| formula | space group | case | functional | remark | result |
|---|---|---|---|---|---|
| Y2HfIr3 | P4/mmm | neutral antisite hafnium on the yttrium sublattice, 24-atom cell, chemical potentials of the pure elements | PET-OMat-S (machine-learned potential) | - | formation energy 0.0 eV |
| Ti2W2C3 | R3m | neutral antisite tungsten on the titanium sublattice (6-fold site), calculated in a cell of 28 atoms | PBEsol | - | density of states within about 0.4 eV of the Fermi level 0.402 states/eV per atom |
| LaMn6Sn4Ge2 | P6/mmm | - | PBEsol | - | theoretical band gap 0.0 eV |
| MgMn2Pd5 | C2/m | - | BEEF-vdW | - | density of states within about 0.4 eV of the Fermi level 0.381 states/eV per atom; largest spin moment on one atom 3.864 μB |
| HfZrTi2N4 | R-3m | (11-20) surface, 7.8 Å film | BLYP | - | work function 2.4 eV |
| Ir5RhAl6 | Cmmm | - | r2SCAN | - | volume 13 Å³ per atom |
| V12Al3Sn | Pmmm | neutral aluminum-site vacancy (site 1 of 2), calculated in a cell of 32 atoms | HSE06 | - | density of states within about 0.4 eV of the Fermi level 0.853 states/eV per atom |
| MgCd2Zn2Se5(11-20) | R3m | 4.1 Å slab | PBEsol | - | ionization energy 5.9 eV |
| MgAgCl3 | R-3 | (10-11) surface, 10.7 Å film | r2SCAN+D3(BJ) | - | surface energy 0.4 J/m² |
| MgInBi(110) | F-43m | 9.9 Å slab | r2SCAN | - | theoretical band gap 0.0 eV |
| MgBeZnTe3(11-20) | P3m1 | 6.4 Å slab | HISS+SOC | - | electron affinity 3.5 eV |
| cubic inverse perovskite Ca3GeO | - | substitutional sulfur on the oxygen site, 1 of 8 replaced | MS0 | doubtful: it includes the strain energy of another functional's geometry | substitution energy 3.9 eV |
| InPbTe | C2/m | - | r2SCAN+D3(BJ) | - | lattice constant a 7.868 Å; lattice constant b 4.513 Å; lattice constant c 13.03 Å; density 6.592 g/cm³; mean distance to the nearest neighbour 2.880 Å; mean distance from Pb to its 4 nearest neighbours 2.887 Å |
| Ca2MgWO6(010) | P2_1/c | 11.1 Å slab | HSE06 | - | electron affinity 2.7 eV |
| Ti4AuZnC2(11-20) | P-6m2 | 4.5 Å slab | r2SCAN+SOC | doubtful: it includes the strain energy of another functional's geometry | surface energy 2.2 J/m² |
| Ba2Pt4InSn(10-10) | P-3m1 | 4.0 Å slab | SevenNet-0 (machine-learned potential) | - | surface energy 0.9 J/m² |
| Mg2Ag5Cu | Pbam | - | r2SCAN | - | lattice constant a 5.756 Å; lattice constant b 11.36 Å; lattice constant c 4.094 Å |
| Sc2IrPtIn4 | Amm2 | - | r2SCAN | - | density of states within about 0.4 eV of the Fermi level 0.428 states/eV per atom |
| Pd2InPb3 | Fmm2 | - | r2SCAN | - | volume 23 Å³ per atom |
| MnNiP | P4/nmm | - | PET-OMat-S (machine-learned potential) | - | shear modulus (Hill average) 86.58 GPa; Young's modulus (Hill average) 223.5 GPa; elastic constant C11 282.9 GPa; elastic constant C12 139.1 GPa; elastic constant C13 101.9 GPa; elastic constant C33 351.6 GPa |
| Zr3TiV8N4 | I4mm | - | r2SCAN | - | density of states within about 0.4 eV of the Fermi level 0.798 states/eV per atom; energy of mixing from TiV2N and ZrV2N in the P4/nmm structure 21.24 meV/atom |
| RbNa5As2 | Immm | - | HSE06 | - | theoretical widest gap near the Fermi level 0.382 eV; theoretical gap between filled and empty levels 0.382 eV |
| MgSc2Ge2 | P4/mbm | neutral germanium-site vacancy, 30-atom cell, chemical potentials of the pure elements | r2SCAN+SOC | doubtful: it includes the strain energy of another functional's geometry | formation energy 2.3 eV |
| In3CuAl3Ge2 | P-62m | - | r2SCAN+SOC | - | volume 19 Å³ per atom |